First-principles data

Task: estimate the r²SCAN+rVV10 result for K$_3$P$_{11}$ (Pbcn, #60).
Answer: electron occupation of the 3p subshell per potassium atom 6.0, K 3p-band center vs. VBM (occupied states) -13.64 eV, electron occupation of the 3p subshell per phosphorus atom 3.5 and P 3p-band center vs. VBM (occupied states) -3.18 eV

Q: What does DFT-r2SCAN give for La3Mg4Ga4 (Immm)?
A: The electron occupation of the 4p subshell per gallium atom is 2.9 and the E$_F$-referenced center of mass of the occupied Ga 4p partial DOS is -1.47 eV.

Q: What does r²SCAN+rVV10 give for Cs$_2$CaBr$_4$ (I4/mmm, #139)?
A: The electron occupation of the 5p subshell per cesium atom is 6.0, the Cs 5p-band center vs. VBM (occupied states) is -6.48 eV, the electron occupation of the 4p subshell per bromine atom is 5.8 and the Br 4p-band center vs. VBM (occupied states) is -0.86 eV.

Task: estimate the r²SCAN+rVV10 result for delafossite KCeS$_2$.
Answer: electron occupation of the 3p subshell per potassium atom 6.0, K 3p-band center vs. VBM (occupied states) -14.46 eV, electron occupation of the 5d subshell per cerium atom 1.7, electron occupation of the 4f subshell per cerium atom 1.2, Ce 4f-band center vs. VBM (occupied states) -0.33 eV and electron occupation of the 3p subshell per sulfur atom 4.8

Q: What does DFT-r2SCAN give for VCo4Ni2 (P1)?
A: The electron occupation of the 3d subshell per vanadium atom is 3.9, the E$_F$-referenced center of mass of the occupied V 3d partial DOS is -2.75 eV, the electron occupation of the 3d subshell per cobalt atom is 7.8, the E$_F$-referenced center of mass of the occupied Co 3d partial DOS is -2.79 eV, the electron occupation of the 3d subshell per nickel atom is 8.8 and the E$_F$-referenced center of mass of the occupied Ni 3d partial DOS is -2.40 eV.

Task: estimate the DFT-r2SCAN result for CaYGa$_3$O$_7$ (Cmm2, #35).
Answer: electron occupation of the 4d subshell per yttrium atom 1.1, Y 4d-band center vs. VBM (occupied states) -2.22 eV, electron occupation of the 4s subshell per gallium atom 0.5, Ga 4s-band center vs. VBM (occupied states) -4.98 eV, electron occupation of the 4p subshell per gallium atom 0.8 and Ga 4p-band center vs. VBM (occupied states) -2.93 eV

Q: What does DFT-r2SCAN give for Li$_4$ScNp$_3$S$_8$ (R$\bar{3}$m, #166)?
A: The electron occupation of the 3d subshell per scandium atom is 1.6, the electron occupation of the 6d subshell per neptunium atom is 2.0, the electron occupation of the 5f subshell per neptunium atom is 4.2, the E$_F$-referenced center of mass of the occupied Np 5f partial DOS is -0.98 eV, the electron occupation of the 3p subshell per sulfur atom is 4.8 and the E$_F$-referenced center of mass of the occupied S 3p partial DOS is -3.74 eV.

Q: What does DFT-r2SCAN give for Sr$_2$Pd$_4$AuGa$_3$ (P$\bar{4}$m2, #115)?
A: The electron occupation of the 4p subshell per gallium atom is 2.3 and the E$_F$-referenced center of mass of the occupied Ga 4p partial DOS is -2.74 eV.